Computed values

Formula & Symmetry & System & Functional & Remark & Result & measured \\
\hline
D022 Mn$_3$Ge & - & - & r²SCAN & - & rms displacement at 298 K (Mn, c) 0.071 Å; rms displacement at 298 K (Mn, perpendicular to c) 0.067 Å; rms displacement at 298 K (Ge, c) 0.071 Å; rms displacement at 298 K (Ge, perpendicular to c) 0.067 Å & - \\
SrCuAs & P63/mmc & - & r²SCAN+SOC & The undoped crystal's own electrons and holes change the coefficient by 10 μV/K or more up to 10¹⁹ per cm³ at 300 K, up to 10¹⁹ at 600 K and up to 10²⁰ at 900 K, and the second set's often at heavier doping and lower temperature too. Those values hang on the gap, and on giving electrons and holes the same relaxation time. r2SCAN usually makes a gap too narrow. HSE06 gives these bands a gap of 0.49 eV & undoped Seebeck coefficient (300 K) 60 μV/K; undoped Seebeck coefficient (600 K) 57 μV/K; undoped Seebeck coefficient (900 K) 51 μV/K & - \\
Y3Cu3Sb4 & I-43d & at 600 K & r²SCAN & - & median free path (heat carriers) 12 nm; median speed (heat carriers) 2.4 km/s; median lifetime (heat carriers) 4.6 ps & - \\
Sr$_3$LaP$_3$ & P2$_1$3 & - & r²SCAN+rVV10 and r²SCAN & - & largest shear thickness coupling k2 1.6 %; largest clamped film e31f 0.36 C/m²; largest harvesting figure 0.62 GPa & - \\
beta-CoB$_4$O$_7$ & - & temperature: 300 K & r²SCAN+U & - & cubic forces at classical thermal displacements percent of harmonic 10; four phonon percent of heat carrying phonons scattering 4; tunnelling percent of conductivity 3 & - \\
PdPS & Pbcn & - & HSE06+SOC & - & undoped carriers of each sign (900 K) 8.3e+15 per cm³ & - \\
Pd$_2$P$_2$O$_7$ & C2/c & - & r²SCAN+SOC & The undoped crystal's own electrons and holes change the coefficient by 10 μV/K or more up to 10¹⁹ per cm³ at 900 K, and the second set's often at heavier doping and lower temperature too. Those values, of which some even have their sign reversed, hang on the gap, and on giving electrons and holes the same relaxation time. r2SCAN usually makes a gap too narrow. HSE06 gives these bands a gap of 2.85 eV; The holes are so heavy that they may hop rather than move in bands, which the calculation assumes & undoped Seebeck coefficient with scattering by density of states (600 K) -950 μV/K; undoped Seebeck coefficient with scattering by density of states (900 K) -648 μV/K & - \\
rock-salt ZrC & - & temperature: 600 K & r²SCAN & - & cubic forces at classical thermal displacements percent of harmonic 13; four phonon percent of heat carrying phonons scattering 10; tunnelling percent of conductivity 0.00 & - \\
CaLa$_2$Te$_4$ & P2/m & temperature: 300 K & r²SCAN+rVV10 & - & frequency below which heat is carried (50%) 36 cm-1; frequency below which heat is carried (90%) 96 cm-1 & - \\
AgAlP$_2$S$_6$ & C2 & electrons as charge carriers & HSE06+SOC & - & highest power factor over relaxation time (300 K) 8.7 ×10¹⁰ W/(m K² s); highest power factor over relaxation time (600 K) 17 ×10¹⁰ W/(m K² s); highest power factor over relaxation time (900 K) 27 ×10¹⁰ W/(m K² s) & - \\
Cs$_2$Na$_2$IrO$_4$ & C2/m & - & r²SCAN and HSE06 & - & strongest infrared line 619 cm-1; strongest infrared line's intensity 732 km/mol; total infrared intensity 3974 km/mol; highest polar longitudinal frequency 691 cm-1 & - \\
Zn2Ge2AsP3 & C2 & at 600 K & r²SCAN & - & cubic forces at classical thermal displacements percent of harmonic 23; four phonon percent of heat carrying phonons scattering 14; tunnelling percent of conductivity 1 & - \\
olivine CoLiAsO₄ & - & - & HSE & - & electronic permittivity 3.21; refractive index 1.79; birefringence 0.013; reflectance below the gap 0.081; electronic polarisability 7.75 Å³ per formula unit & - \\
NaY(SO4)2 & P21/m & - & r²SCAN & - & isochoric specific heat at 298 K 0.649 J/(g K) & - \\
double perovskite Sr₂MgUO₆ & - & - & r²SCAN & - & energy above hull 9 meV/atom; cohesive energy 6.09 eV/atom; density 6.42 g/cm³; formation energy with spin-orbit coupling -3.335 eV/atom & - \\
CsLuS$_2$ & R$\bar{3}$m & - & r²SCAN+rVV10 & - & energy of formation -2.1 eV per atom & - \\
BaSr$_2$S$_3$ & P$\bar{3}$m1 & holes in the valence band & r²SCAN+SOC & - & Seebeck coefficient at 600 K (doping 1e+18 per cm³) 676 μV/K; Seebeck coefficient at 600 K (doping 1e+19 per cm³) 479 μV/K; Seebeck coefficient at 600 K (doping 1e+20 per cm³) 288 μV/K; Seebeck coefficient at 600 K (doping 1e+21 per cm³) 131 μV/K & - \\
Zn2Fe3RhO8 & R-3m & - & r²SCAN+U and HSE06 & - & highest polar longitudinal frequency 654 cm-1 & - \\
BaNiF$_4$ & Cmc2$_1$ & - & r²SCAN+U & - & vibrational free energy (50 K) 43 meV/atom; vibrational free energy (100 K) 40 meV/atom; vibrational free energy (200 K) 25 meV/atom; vibrational free energy (298 K) 1 meV/atom; vibrational free energy (600 K) -115 meV/atom; vibrational free energy (1000 K) -326 meV/atom & - \\
ordered AlAs$_{0.5}$P$_{0.5}$ & I$\bar{4}$2d & electrons as charge carriers & r²SCAN+SOC & - & Seebeck coefficient at 300 K (doping 1e+18 per cm³) -458 μV/K; Seebeck coefficient at 300 K (doping 1e+19 per cm³) -264 μV/K; Seebeck coefficient at 300 K (doping 1e+20 per cm³) -99 μV/K; Seebeck coefficient at 300 K (doping 1e+21 per cm³) -25 μV/K & - \\
AgCuHgGeSe4 & I-4 & electrons & r²SCAN+SOC & The undoped crystal's own electrons and holes change the coefficient by 10 μV/K or more up to 10¹⁸ per cm³ at 300 K, up to 10¹⁹ at 600 K and up to 10¹⁹ at 900 K, and the second set's often at heavier doping and lower temperature too. Those values hang on the gap, and on giving electrons and holes the same relaxation time. r2SCAN can close a real gap & highest power factor over relaxation time (300 K) 3.5 ×10¹⁰ W/(m K² s); highest power factor over relaxation time (600 K) 12 ×10¹⁰ W/(m K² s); highest power factor over relaxation time (900 K) 24 ×10¹⁰ W/(m K² s) & - \\
Mo$_3$Al$_8$ & C2/m & - & r²SCAN & - & mean phonon frequency (Mo) 206 cm-1; mean phonon frequency (Al) 299 cm-1 & - \\
3R-MoS$_2$ & - & - & r²SCAN & signs depend on the cell's orientation & second-harmonic coefficient (d33) -12.3 pm/V; second-harmonic coefficient (d31) -3.07 pm/V; second-harmonic coefficient (d22) -2.99 pm/V & - \\
LiNdTiO$_4$ & P4/nmm & - & r²SCAN & - & volume 12 Å³ per atom & - \\
ZnTiTeO6 & P-31c & electrons & HSE06+SOC & - & Seebeck coefficient at 600 K (doping 1e+18 per cm³) -653 μV/K; Seebeck coefficient at 600 K (doping 1e+19 per cm³) -455 μV/K; Seebeck coefficient at 600 K (doping 1e+20 per cm³) -261 μV/K; Seebeck coefficient at 600 K (doping 1e+21 per cm³) -93 μV/K & - \\
ReCoSr₂O₆ & No. 148 & - & r²SCAN+U & - & states at Fermi level with spin-orbit coupling 0.15 per eV per atom & - \\
FeAlO(PO$_4$) & P2$_1$/c & - & r²SCAN+U & - & energy above hull 0.0 meV/atom; density 3.14 g/cm³ & FeAlO(PO4) (monoclinic): density 3.14 g/cm³ (calculated from X-ray cell) \\
AgGa2AsSe2 & I-4m2 & at 300 K & r²SCAN+rVV10 & - & median speed (heat carriers along the worst direction) 1.4 km/s; median lifetime (heat carriers along the worst direction) 25 ps & - \\
Pb$_2$ZrTiO$_6$ & Cm & - & r²SCAN & - & energy above hull 29 meV/atom; cohesive energy 5.92 eV/atom; density 7.81 g/cm³; formation energy with spin-orbit coupling -2.552 eV/atom & - \\
NaMg$_3$Al$_6$Si$_6$O$_{18}$(BO$_3$)$_3$(OH)$_4$ & R3m & - & r²SCAN & - & largest longitudinal e 0.38 C/m²; largest longitudinal d 2.3 pC/N; largest shear d 4.4 pC/N; size of hydrostatic d 2.3 pC/N; largest longitudinal g 40.9 mV m/N; largest thickness coupling k2 1.4 % & - \\
La$_2$O$_2$Se & P$\bar{3}$m1 & electrons as charge carriers & HSE06+SOC & - & Seebeck coefficient at 300 K (doping 1e+18 per cm³) -521 μV/K; Seebeck coefficient at 300 K (doping 1e+19 per cm³) -325 μV/K; Seebeck coefficient at 300 K (doping 1e+20 per cm³) -148 μV/K; Seebeck coefficient at 300 K (doping 1e+21 per cm³) -59 μV/K & - \\
SrCaSi$_2$P$_4$ & I$\bar{4}$ & - & HSE & - & electronic permittivity 8.24; refractive index 2.87; birefringence 0.166; reflectance below the gap 0.234; electronic polarisability 30.2 Å³ per formula unit & - \\